Task: estimate the PBEsol result for Y substituting for Hf in tetragonal SrHfO3 (I4/mcm) (1 in 6) (remark: doubtful: the cell's symmetry or starting geometry may have kept it from a lower structure).
Answer: max. atomic spin moment ms 0.235 μ_B

Q: What does r2SCAN give for orthorhombic Na4CuAgCl6 (Cmmm, orthorhombic)?
A: The bulk elastic modulus is 33 GPa.

Q: What does PBEsol give for S substituting for Se (site 4 of 4) in LaSe2 (Pma2) (1 in 16)?
A: The theoretical gap between the highest occupied and lowest unoccupied levels is 0.044 eV.

Q: What does rev-vdW-DF2 give for a Zn_Pt center in cubic BaPt4Ge12 (Im-3, cubic) (substitution level 1/8)?
A: The D(E) averaged from about 0.4 eV below to about 0.4 eV above EF is 0.480 states/eV per atom.

Q: What does HSE06 give for Na3Ag2AuC6 (C2/m)?
A: The cell volume per atom is 18.9 Å^3/atom.

Q: What does r2SCAN+D3(BJ)-ATM give for a Se_Te center (6-fold site) in sulphotsumoite (Bi3Te2S) (with 25% selenium)?
A: The theoretical gap between the highest occupied and lowest unoccupied levels is 0.111 eV.

Q: What does bond-order (force field) give for orthorhombic CdZn2Te3 (Cmc21, orthorhombic)?
A: The min. optical phonon freq. at Γ (imag. as negative) is 54.02 cm-1.

Task: estimate the r2SCAN+rVV10 result for a neutral C_i center in filled beta-Mn-type Mo3Ni2N (24-atom simulation cell, with respect to the elemental phases) (remark: doubtful: it includes the strain energy of another functional's geometry).
Answer: E_f 1.80 eV

Task: estimate the PBEsol+DMFT result for a neutral Mn-on-Co antisite in MnCo3Se4 (P-43m) (32-atom cell).
Answer: max. long-lived d moment (PM state) 4.250 μ_B and maximum instantaneous local moment of a d shell 4.323 μ_B

Q: What does r2SCAN give for Cs3SbTe3 (R3m)?
A: The cell volume per atom is 48.6 Å^3/atom.

Q: What does mBEEF give for an As_Se center (site 4 of 4) in trigonal ZrSSe (P3m1, trigonal) (with 25% arsenic) (remark: doubtful)?
A: The net magnetic moment of the simulation cell (spin only) is 0.094 μ_B and the max. atomic spin moment ms is 0.042 μ_B.

Task: estimate the EV93 result for a two-dimensional crystal of monoclinic SnGeS2Se2 (P21/m, monoclinic) (3-layer stack) (remark: doubtful).
Answer: conduction-band effective mass 0.34 mₑ